Calculated properties

NHN* → NH* + N* on Ru(0001) | RPBE//rev-vdW-DF2 (remark: not checked against measurements) | surface reaction energy ΔE, each adsorbate in its own cell: -2.11 eV
the reaction HBr* → Br* + H* on Al-terminated Al3Ti(110) | rev-vdW-DF2 (remark: not checked against measurements) | surface reaction energy ΔE, each adsorbate in its own cell: -1.41 eV
reaction MoO(acac)2* → MoO(acac)* + acac* on Mo(110), acac: acetylacetonate | optB88-vdW//rev-vdW-DF2 (remark: this method puts whole depositions too far uphill) | surface reaction energy ΔE, each adsorbate in its own cell: -0.86 eV
a-Si$_3$N$_4$ surface bearing 4.3 NH$_2$ groups and 4.3 NH groups per nm², reaction C5H7O2* + H* → Hacac at a full inhibitor layer of acetylacetone (enol) (bound by Hacac + NH2* → C5H7O2* + NH3; 3.4 per nm²), simulation cell cross-section 1.16 nm² | r²SCAN+rVV10 (remark: this method missed its lab check on layers' densities and losses; its edge-sharing tetrahedra may be unusually reactive; one patch of a glass that a learned potential made; the product isn't quite the equation's; the slab has a lower form) | reaction energy with products at infinite separation: 3.76 eV
the reaction Ti(CH3C(CH2)CH3)(N(CH3)2)2Cl* → Ti(N(CH3)2)2Cl* + CH3C(CH2)CH3* on Al-terminated γ-TiAl(110) | rev-vdW-DF2 (remark: this method puts whole depositions too far uphill) | surface reaction energy ΔE, each adsorbate in its own cell: -0.49 eV
the reaction Mo(NH3)F6* → Mo(NH2)(HF)F5* on Mo/N-terminated β-Mo2N(001) | r²SCAN+rVV10//rev-vdW-DF2 (remark: this method puts whole depositions too far uphill; may include the slab's own magnetism) | surface reaction energy ΔE, each adsorbate in its own cell: 0.94 eV
the reaction HBr* → Br* + H* on Si-terminated C54-TiSi2(111) | optB88-vdW//rev-vdW-DF2 (remark: not checked against measurements) | surface reaction energy ΔE, each adsorbate in its own cell: -1.17 eV
*SiH$_2$I$_2$ → *SiHI$_2$ + *H on NbSi$_2$(10$\bar{1}$2) (Si-terminated) | RPBE//rev-vdW-DF2 (remark: not checked against measurements; an adsorbate has partly split) | surface reaction energy ΔE, each adsorbate in its own cell: -0.23 eV
the reaction CH3NCH2O* + O* → CH3NCHO* + OH* on Cu(111) | r²SCAN+rVV10//rev-vdW-DF2 (remark: not checked against measurements) | surface reaction energy ΔE, each adsorbate in its own cell: -1.24 eV
Co(CH$_2$CHCH$_2$)(CO)$_2$* → Co(CO)$_2$* + CH$_2$CHCH$_2$* on Co/Si-terminated CoSi(100) | r²SCAN+rVV10//rev-vdW-DF2 (remark: this method puts whole depositions too far uphill; the slab's lower magnetic state isn't used) | surface reaction energy ΔE, each adsorbate in its own cell: -0.34 eV
otherwise clean Si(001)-(2×1) surface, reaction SiH2Cl* → SiHCl* + H* (decomposition of an adsorbed fragment; the group's H moves to a surface Si atom that is three or more bonds from its site, and its Si atom bonds to a surface Si atom that is two bonds from its site) at the two atoms of one dimer (Si-SiH2Cl and Si-Cl), periodic surface cell, 2.36 nm² | rev-vdW-DF2//r²SCAN+rVV10 (remark: not checked against measurements; a bare dimer is flat rather than buckled in some state) | reaction energy: -0.32 eV | reaction energy to the product, at the best site found: -0.76 eV
2×1-reconstructed clean Si(001), reaction SiHCl(g) → SiHCl* (addition to dangling bonds; the Si atom bridges the two sites) at neighbouring atoms of two dimers in one row (bare Ge and bare Ge), periodic surface cell, 2.36 nm² | RPBE//r²SCAN+rVV10 (remark: not checked against measurements; a state with two lone dangling bonds may have a lower, spin-polarized form) | E(product) − E(separated reactants): -1.82 eV
B- and P-doped silica glass with B:P:Si = 3:2:14 (simulated as Si$_{28}$B$_6$P$_4$O$_{75}$), reaction Si-O + H2 → Si-H + H-O of one molecule with one Si-O bond, a single typical 1.62 Å bond between the attacked Si (bound to 4 O) and the leaving O (bound to 2 Si, bond angle 136°) | r²SCAN+rVV10 (remark: this method missed its lab check on reaction energies; the glass is a bond-switching model) | energy of the product minus that of the free molecule plus the empty glass: 1.25 eV
*Ta(C$_2$H$_5$)(CH$_3$)$_3$Cl → *Ta(C$_2$H$_4$)(CH$_3$)$_3$Cl + *H on Al$_3$Ta(110) (Al-terminated) | rev-vdW-DF2 (remark: this method puts whole depositions too far uphill) | surface reaction energy ΔE, each adsorbate in its own cell: 0.47 eV
the reaction BOC(CF3)(CHC(CF3)(O))* → hfac* + B* on Ir(111), hfac: hexafluoroacetylacetonate | optB88-vdW//rev-vdW-DF2 (remark: not checked against measurements) | surface reaction energy ΔE, each adsorbate in its own cell: 0.97 eV
amorphous SiO2 with 4.1 OH per nm², reaction O-H* + Mo(NtBu)2(NMe2)2 → O-Mo(NtBu)2(NMe2)* + HNMe2 (Mo(NtBu)2(NMe2)2 = bis(tert-butylimido)bis(dimethylamido)molybdenum) at a full inhibitor layer of acetic acid (bound by AcOH + OH* → C2H3O2* + H2O; 3.4 per nm²), 1.45 nm² cell | HSE06-D3(BJ)//r²SCAN+rVV10 (remark: not checked against measurements; one patch of a glass that a learned potential made; the separated products may be too high; the slab has a lower form) | ΔE$_{rxn}$ (separated reactants → separated products): -0.19 eV